Calculations on Sb7(AsF6)F34 (P-1) with rev-vdW-DF2 yield an energy of formation of -2.2 eV/atom.

Calculations on the (010) surface of Hf3HgC (Cmcm) with r2SCAN yield an adsorption energy of H by r2SCAN of -1.18 eV.

With r2SCAN, we obtain for interstitial S in Mg3Si2 (P4/mbm) a volume that one added S atom takes up of 19.4 Å³ and a change of the cell's net moment with one S atom added of 0.00 μB.

With r2SCAN, we obtain for interstitial O in Mn3C2 (R-3c) a volume that one added O atom takes up of 6.6 Å³ and a change of the cell's net moment with one O atom added of 0.72 μB.

With r2SCAN, we obtain for Ni7Pt4 (P-1, No. 2) a shear modulus of 87 GPa and a Young's modulus of 231 GPa.

With the study of a defect (r2SCAN+rVV10, against HSE06's band edges), we obtain for platinum substituting for copper in Cu3Ga3Te4Se2 (C2, No. 5) a defect's formation energy in mid-gap, under the growth that favours it of 1.75 eV.

With r2SCAN+rVV10, we obtain for ε-molybdenum(VI) oxide a theoretical band gap of a free layer of 2.21 eV.

With r2SCAN+rVV10, for its lowest face, we obtain for Y4AsSe3 (I4/mmm, No. 139) a surface energy of 0.77 J/m² and a work function of 2.75 eV.

With HSE06, we obtain for Ti3O3N2 (Cmcm) a volume of 11 Å³/atom.

With r2SCAN, we obtain for Hf2Ni2Hg (Cmmm, No. 65) a density of 13.31 g/cm³, an energy above competing phases of 25 meV/atom, a cohesive energy of 4.93 eV/atom and a states at Fermi level of 0.59 per eV per atom.

Calculations on Ni21B6Sb2 (Fm-3m, No. 225) with r2SCAN yield a shear modulus of 79 GPa and a Young's modulus of 213 GPa.

With r2SCAN, we obtain for the (010) face of GdY3Fe4O12 (Pm, No. 6) a surface energy of 1.6 J/m2.